DFT results

| Formula | Space group | Case | Functional | Spin density integrated over the atom's Voronoi cell [electrons] |
|---|---|---|---|---|
| 4H-SiC | - | O-for-C substitution complexed with a Ti-for-Si substitution (OC–TiSi), 4H polytype, charge +1, spin 1/2, on the hexagonal site of C and the quasi-cubic site of Si, about Cs symmetry, nucleus: Si with 3 C at 1.83 to 1.86 Å and 1 O at 1.92 Å, 3.04 Å from the atom with the most spin | DD-PBE0 on HSE06 geometries | 0.008 |
| wurtzite AlN | #186 | Ti-for-Al substitution (TiAl), charge -1, spin 1, about C3v symmetry, nucleus: Al with 4 N at 1.85 to 1.92 Å, 2.93 Å from the atom with the most spin, mean of 3 alike | PBEsol on HSE06 geometries | 0.028 |